DFT results

Within r2SCAN meta-GGA, NbV2Ga3F18 in P-1 (remark: doubtful: it includes the strain energy of another functional's geometry) is found to have a mixing energy relative to NbGaF6 and VGaF6 in the R-3 structure of 295.7 meV per atom.